First-principles data

With DFT-r2SCAN, we obtain for Ba2Mg3In2 (space group C2/m) a 5d-projected local density of states at the Fermi level per eV per barium atom of 0.75, a 5s-projected local density of states at the Fermi level per eV per indium atom of 0.049 and a 5p-projected local density of states at the Fermi level per eV per indium atom of 0.58.